Compound; Space group; Case; Method; Remark; Result
AlN(10-10), with one NH2 on each top Al and one H on each top N; -; "reaction N-H* + Si2Cl6 → N-Si(SiCl3)Cl2* + HCl (first ligand exchange; SiCl3 = trichlorosilyl), 0.93 nm² cell"; transition-state theory on rev-vdW-DF2//r2SCAN+rVV10; "r2SCAN+rVV10 missed its lab check on barriers; the products lie above the transition state; the saddle may be that of another motion"; "decadic logarithm of the unimolecular rate constant (s⁻¹) for reaction of the adsorbed complex at 100 °C 8.0; decadic logarithm of the unimolecular rate constant (s⁻¹) for reaction of the adsorbed complex at 200 °C 9.0; decadic logarithm of the unimolecular rate constant (s⁻¹) for reaction of the adsorbed complex at 300 °C 9.7; decadic logarithm of the unimolecular rate constant (s⁻¹) for reaction of the adsorbed complex at 400 °C 10.2"
single Si vacancy at the Si-terminated C11b-WSi2(112) surface; -; outermost atoms shifted to the lowest-energy configuration found without enlarging the as-cut cell; RPBE; "the same calculation in r2SCAN missed its lab check on pure metals' adatoms; may depend on the cell's size; this form of the face wouldn't be stable in equilibrium"; "E_m (∥ [11-1]) 0.91 eV; migration energy barrier transverse to [11-1] 0.23 eV"
aqueous cleavage of the Si-N bond of Si(OPO(OH)2)(OH)2-NHSiH3 (a cluster model of nitride in phosphoric acid) by H2PO4⁻; -; 3 additional explicit water molecules, 1 M etchant, associative mechanism; LC-ωPBE-D3(BJ)/SMD//B3LYP-D4; this method missed its lab check; "ΔG_RC relative to isolated reactants (T = 25 °C) -41.2 kJ/mol; Gibbs energy of activation Δ‡G for TS1 measured from the isolated reactants (formation of the Si-O bond, 25 °C) -5.6 kJ/mol; G_rel of the intermediate (adduct, 25 °C, separated reactants as reference) -46.4 kJ/mol; relative free energy of TS2 at 25 °C (Si-N cleavage, separated reactants taken as zero) -31.4 kJ/mol; ΔG_PC relative to isolated reactants (T = 25 °C) -76.1 kJ/mol"
α-cristobalite SiO2(101) with 4.9 single silanols per nm²; -; "reaction O-SiH(NMe2)2* + OH → O-SiH(NMe2)(OH)* + NMe2 (ligand's substitution by a radical; following O-H* + SiH(NMe2)3 → O-SiH(NMe2)2* + HNMe2; the grafted Si is bonded to one O of the surface), 1.63 nm² cell"; HSE06-D3(BJ)//r2SCAN+rVV10; -; "calculated thin-slab band gap including surface states before the reaction 5.27 eV; highest occupied level of the slab relative to the vacuum level before the reaction -6.13 eV; energy of the slab's lowest unoccupied state relative to the vacuum level before reaction -0.86 eV; calculated thin-slab band gap including surface states at the transition state 3.69 eV; calculated electronic gap of the thin slab model with its surface states following the reaction and release of any volatile product 5.85 eV; slab HOMO energy vs. vacuum after reaction (any gas-phase product removed) -6.84 eV"
bare, unpassivated (001) surface of the C54 polymorph of TiSi2; -; "C atom (in C6MoO5; bonded to Mo, and to 2 Si and 2 Ti of the surface) of reacted Mo(CO)6 (split into C6MoO5 (on Si and Ti) and O (on Si and Ti)), at a coverage of 0.64/nm²"; PBEsol ΔSCF on r2SCAN+rVV10 geometries; "its lab check passed, but had no case like this; the thin slab distorts; the surface is metastable, as it has a lower form; other products may be lower"; BE(C 1s) relative to the Fermi edge with single-line experimental calibration 283.12 eV
gaseous ZnCl(acac); -; name: (acetylacetonato)chlorozinc; binary-encounter-Bethe (BEB) theory on G0W0 levels//ωB97X-D3(BJ); this method missed its lab check; total electron ionization (EI) cross-section maximum 20.6 Å²
Rh(Me-amd)(CO) adsorbed on Si-terminated MnP-type RhSi(011) (axes b < a < c) precovered with 15.2 Si per nm²; -; 1.58 nm² cell, Me-amd: N,N'-dimethylacetamidinate; rev-vdW-DF2; "the surface itself rearranges; an adsorbed state may be short-lived"; "shortest interfacial Rh–Si bond, adsorbate Rh to surface Si 2.31 Å; shortest interfacial N–Si bond, adsorbate N to surface Si 1.81 Å; r(Rh–N) within the adsorbate 2.16 Å; r_max(C–N), adsorbate-internal bonds 1.47 Å; adsorbate C–C bond length 1.51 Å; r(Rh–C) within the adsorbate 1.93 Å"
AlF(ads) on Rh(100); -; -; RPBE//rev-vdW-DF2; the same calculation in rev-vdW-DF2 missed its lab check; "adsorption energy E_ads (negative = bound) -3.21 eV; E_form (ref. Al(s), HF(g), H2(g)) -3.15 eV"
bare WC(0001), ending in W; -; ordered monolayer of the phosphonic acid C12H27O3P (R-PO(OH)2 → RPO3H* + ½ H2, R = dodecyl), grafting density 3.9 molecules/nm², 2 per simulation cell; optB88-vdW on rev-vdW-DF2 geometries; "this kind of calculation missed its lab check; such changes were mostly too negative; noisy by about 0.05 eV"; ΔWF upon coating -2.74 eV
amorphous InGaZnO4 (cooled at 3 K/ps); -; "In atom (bonded to 6 O; 3.71 Å from the defect) at interstitial H (charge +1; as a hydroxyl; nearest metals Ga at 2.5 Å, In at 2.7 Å, Ga at 2.9 Å, In at 3.1 Å and Zn at 3.1 Å)"; DFT (r2SCAN); "such values missed their lab check, which had only other elements; a learned potential made the glass"; "¹¹⁵In C_Q -178 MHz; EFG tensor asymmetry 0.76"
4H-SiC; -; calcium atom occupying a silicon lattice site (Ca_Si), 4H polytype, charge -1, spin 1/2, on the quasi-cubic site of Si, about Cs symmetry, nucleus: C with 3 Si at 1.84 to 1.86 Å and 1 Ca at 2.23 Å, with the most spin; DD-PBE0 on HSE06 geometries; -; "A_iso(¹³C) 57.3 MHz; dipolar part of the ¹³C hyperfine interaction, (A∥ − A_iso)/2 54.0 MHz; ∫(ρ↑ − ρ↓) dV over the atom's Voronoi cell 0.565 electrons"
ZnSe; -; selenium-on-zinc antisite defect (Se_Zn), total spin moment of 0 μB in the 0 charge state and 1 μB in the -1 charge state; hybrid DFT (HSE06); "one vibration describes it poorly; such barriers missed their lab check, and real ones can be far lower"; classical barrier to electron trapping by the defect in charge state 0, from configuration-coordinate curves 0.07 eV
TiN(111), with a full layer of NH in the places of the next N; -; Hf atom (bonded to 4 I, and to 3 N of the surface) of intact adsorbed HfI4, coverage 1.08 per nm²; RPBE ΔSCF on r2SCAN+rVV10 geometries; "not checked against measurements; an idealized termination; less sure for a transition metal in a compound"; shift in Hf 4f7/2 core ionisation energy (binding energy plus adsorbate-free surface work function) relative to hafnium attached to 4 I in HfI4 gas -4.24 eV
amorphous gallium-zinc oxide (1:1 Ga:Zn); -; "Zn atom (with a share of the trapped electrons; neighbours O at 2.00, 2.09 and 2.17 Å; nearest metal Ga at 2.44 Å; 5.45 Å from the defect) at an O vacancy holding one H (charge -1; as H on metal; the missing O was bonded to 2 Ga and 1 Zn; nearest metals Zn at 1.7 Å, Ga at 1.9 Å, Zn at 2.5 Å, Zn at 3.0 Å and Ga at 3.1 Å)"; DFT (r2SCAN); "such values missed their lab check; a learned potential made the glass; metals trap two of the electrons; includes a lasting rearrangement of the glass"; "⁶⁷Zn NQCC (C_Q) -21.1 MHz; EFG tensor asymmetry 0.31"
rupture of the Si–N linkage upon OH⁻ attack on SiF3–NHSiH3 (a molecular model of silicon nitride) in aqueous media; -; 2 additional explicit water molecules, 1 M etchant, associative mechanism; ωB97M-V/C-PCM//B3LYP-D4; this method missed its lab check; "ΔG_RC relative to isolated reactants (T = 25 °C) -13.1 kJ/mol; activation free energy ΔG‡ from the isolated reactants to TS1 at 25 °C (H transfer with formation of the Si-O bond) 12.6 kJ/mol; Gibbs free energy of the first intermediate (adduct) relative to the separated reactants at 25 °C -96.0 kJ/mol; TS2 free energy referenced to the free reactants (H-transfer step, T = 25 °C) -31.9 kJ/mol; G_rel of intermediate 2 (adduct, 25 °C, reference: reactants at infinite separation) -34.8 kJ/mol; ΔG_PC relative to isolated reactants (T = 25 °C) -116.8 kJ/mol"
γ-InSe (R3m) with Sn on 2% of the In sites (3.4×10²⁰ cm⁻³); -; bulk layered crystal, periodic array of neutral dopants, site beside 3 Se and 1 In (in its layer's upper half, along z), at the undoped r2SCAN+rVV10 lattice, site symmetry m, no spin-orbit coupling; LAK on r2SCAN+rVV10 geometries; "not checked against measurements; another form is close in energy, and other methods may prefer it; one dopant per cell can't show mixed charge states"; number of mobile carriers per dopant in the bands of the host 0.00
amorphous In-Zn oxide (In:Zn = 1:3); -; "O atom (bonded to 2 In and 2 Zn; 3.38 Å from the defect) at an O vacancy (charge +2; the missing O was bonded to 3 In and 1 Zn; nearest metals In at 2.0 Å, Zn at 2.3 Å, In at 2.4 Å, In at 2.7 Å and In at 3.5 Å)"; DFT (r2SCAN); "such values missed their lab check; a learned potential made the glass; includes a lasting rearrangement of the glass"; "¹⁷O QCC (C_Q) 3.18 MHz; EFG tensor asymmetry 0.12"
fluorinated bixbyite Y2O3(111) surface (3.1 bridging F/nm²); -; "F atom (in C5HF6O2; bonded to C; 1.6 Å above the adsorbate-free surface's top heavy atom; one of 2 alike) of reacted hexafluoroacetylacetone (enol) (split into C5HF6O2 (on Y) and H (on O)), at a coverage of 0.52/nm²"; HSE06 ΔSCF on r2SCAN+rVV10 geometries; "not checked against measurements; other products may be lower"; core-level F 1s binding-energy shift (relative to F bonded to C in gaseous Hhfac, F-C 1.35 Å) -0.84 eV
hexagonal La2O3; P-3m1, trigonal; carbon atom occupying an oxygen lattice site (C_O), N↑ − N↓ equivalent to 1 μB at q = +5 and 0 μB at q = +4, higher-lying local minimum at q = +5; HISS; "it has rearranged away from the named sites; one charge is never the lowest (negative U); an unsure charge correction; the host also self-traps holes; such values missed their lab check"; vertical optical ionization energy, hole to the valence band, initial charge state +5 2.82 eV
single adatom of Ru at a step of type A (square microfacet) on Zn(0001); -; -; transition-state theory on PBEsol; "the same calculation in r2SCAN+rVV10 missed its lab check on barriers; the adatom is metastable, as it's lower once it enters or rearranges the surface; the adatom is partly embedded, or the surface buckles under it; probably depends on the cell's size; the prefactor is assumed, and may be tenfold off"; "k_edge per path for hopping along the step foot (T = 25 °C) 72 s⁻¹; k_edge per path for hopping along the step foot (T = 100 °C) 14000 s⁻¹; k_edge per path for hopping along the step foot (T = 250 °C) 6.4e+06 s⁻¹; k_edge per path for hopping along the step foot (T = 400 °C) 2e+08 s⁻¹"
bare Pnma-NiSi(010) (shortest cell edge along b); -; C atom (bonded to H and 2 C, and to Si of the surface) of intact adsorbed Ru(EtCp)2, at a coverage of 0.44/nm²; r2SCAN+rVV10; "the thin slab distorts; the surface is metastable, as it has a lower form; partly dissociated, with a bond stretched by over 18%"; "d_C-H 1.09 Å; minimum C–C bond length 1.47 Å; largest bond length d(C–C) 1.51 Å; carbon–silicon bond distance to the surface 1.97 Å; height relative to the topmost heavy atom of the surface before adsorption 1.9 Å"
short-circuited CoSi2(001)/Hf0.5Zr0.5O2(001)/CoSi2(001) capacitor with a ferroelectric Pca2_1 film and Si-terminated electrodes; -; 8 cation planes thick, ordered alloy, fluorite-type CoSi2 strained to fit the film, abrupt single-domain model, polarization counted from cubic fluorite, with 1 O added for each outermost cation at its top interface, polarized away from the top interface; RPBE on r2SCAN+rVV10 geometries; "the same calculation in HSE06 missed its lab check; the electrode is strained by up to 5.1%"; "conduction-band offset from the electrode Fermi level (P away from the interface) 1.26 eV; conduction-band offset from the electrode Fermi level (P toward the interface) 1.33 eV; Φ_p (P pointing away from the interface) 2.87 eV; p-type SBH (polarization into the interface) 2.80 eV"
Ta substituting for Al at the coincidence interface of RuAl(110) with Ti-terminated TiN(111); -; one solute atom per 1.64 nm², matched at 13:21 surface cells, rotated by 11.3°, TiN strained by 1.7% and -1.2%; DFT (r2SCAN); "this method missed its lab check; an idealized interface, with no sites tried inside the TiN; the conductor would break within itself first"; "solute-induced change in the work of separation per solute atom in the Rice-Wang model, solute on the RuAl side after fracture (negative = embrittling) -0.16 eV; ΔW_sep (solute on the RuAl fracture surface) -0.02 J/m²"
Cl-terminated Ge(111) (one Cl per surface Ge atom); -; etch step F(g) → F (on the site's own Ge), with none of the surface's bonds parted (the first reaction of F• near the Ge-Ge back bond of (*Ge)3GeCl), lateral cell size: 1.25 nm²; RPBE//r2SCAN+rVV10; "not checked against measurements; a state is metallic, and so sensitive to the k-mesh"; ΔE_rxn from isolated reactants to product -2.27 eV